Calculated properties

| formula | space group | system | functional | remark | result |
|---|---|---|---|---|---|
| trigonal Al3Ni2 | P-3m1, No. 164 | Pd in solid solution, chemical-potential range limited by precipitation of the pure elements or by vacancies forming spontaneously, without other compounds as competing phases | optB86b-vdW on r2SCAN geometries | the same calculation in r2SCAN missed its lab check; this route is in doubt | Q (V_Ni mechanism, equilibrium, Ni-rich, from the most stable site) 4.35 eV; Ni-rich equilibrium activation enthalpy of diffusion via V_Al, with its most stable site as the zero of energy 2.79 eV; Al-rich equilibrium activation enthalpy of diffusion via V_Ni, with its most stable site as the zero of energy 2.78 eV; Q (V_Al mechanism, equilibrium, Al-rich, from the most stable site) 6.37 eV |
| wurtzite ZnO | P63mc, No. 186 | hydrogen–fluorine complex (H_i–F_O), total magnetic moment 1 μB for q = +1 and 0 μB for q = 0 | HSE06 | one charge is never the lowest (negative U); the pair isn't bound at some charges; one vibration describes it poorly; such values missed their lab check | Huang-Rhys parameter for charge state +1, from the relaxed geometry of charge state 0 39; effective mode energy in charge state +1, one-dimensional +1/0 configuration coordinate 24 meV; Huang-Rhys parameter for charge state 0, from the relaxed geometry of charge state +1 45; effective mode energy in charge state 0, one-dimensional +1/0 configuration coordinate 24 meV |
| amorphous indium gallium zinc oxide with an atomic ratio of In:Ga:Zn = 1:4:1 | - | O atom (bonded to 1 In, 2 Ga and 1 Zn; 2.82 Å from the defect) at interstitial H (charge -1; as H on metal; nearest metals In at 1.9 Å, In at 2.1 Å, Ga at 2.8 Å, In at 3.0 Å and Ga at 3.0 Å) | HSE06 on r2SCAN geometries | such values missed their lab check; a learned potential made the glass; usually not the lowest form at this charge; the sign means little, as η is near 1 | ¹⁷O quadrupolar coupling constant C_Q -3.24 MHz |
| wurtzite GaN alloyed with Mg and Ta at 8.33% and 4.17% of the cation sites, respectively | - | zero pressure, single Ga42Mg4Ta2N48 SQS realization, uniform (no nucleation or domain walls) switching through the layered hexagonal structure | r²SCAN | the same calculation in r2SCAN+rVV10 missed its lab check; real films switch at far lower fields | ideal coercive field from the steepest point of the switching energy profile, forward 34.1 MV/cm; ideal coercive field from the steepest point of the switching energy profile, backward 34.9 MV/cm |
| bare (11-20)-oriented 4H-SiC | - | etch step CH3F(g) → CH3 (on 1 Si) + F (on 1 Si) (CH3F breaking its C-F bond), surface area of 1.07 nm² per cell | RPBE//r2SCAN+rVV10 | not checked against measurements | energy of the lowest-lying product found for the same dissociation relative to the separated reactants (connectivity may differ from that written) -3.43 eV |
| cubic GaAs | - | vacancy–carbon complex (v_As–C_As), charge +1, spin 1/2, about Cs symmetry, nucleus: Ga with 4 As at 2.45 to 2.47 Å, 3.99 Å from the atom with the most spin | DD-PBE0 on HSE06 geometries | this charge is never the stable one; the isotropic part lacks core polarization | isotropic hf interaction constant a of ⁶⁹Ga 39.8 MHz; ⁶⁹Ga anisotropic hyperfine parameter b (A∥ = a + 2b) 3.82 MHz |
| gaseous Ge(dmae)2 | - | name: bis(2-dimethylaminoethoxo)germanium | G0W0@ωB97X-D3(BJ)//ωB97X-D3(BJ) | - | binding energy of occupied level 7 counted down from the HOMO, degenerate levels counted once 11.2 eV; binding energy of occupied level 8 counted down from the HOMO, degenerate levels counted once 12.6 eV; binding energy of occupied level 9 counted down from the HOMO, degenerate levels counted once 12.9 eV; binding energy of occupied level 10 counted down from the HOMO, degenerate levels counted once 13.3 eV; binding energy of occupied level 11 counted down from the HOMO, degenerate levels counted once 13.5 eV; binding energy of occupied level 12 counted down from the HOMO, degenerate levels counted once 14.1 eV |
| transition state of the gas-phase abstraction Cu(acac)2 + O → Cu(CH3C(O)CHC(CH2)O)(acac) + OH | - | quartet path; acac: acetylacetonate | ωB97X-D3(BJ) | - | breaking C–H bond length 1.27 angstrom; Mayer bond order of the breaking C–H bond 0.59; incipient O–H bond distance 1.25 angstrom; Mayer's bond order for the nascent oxygen-hydrogen bond 0.46 |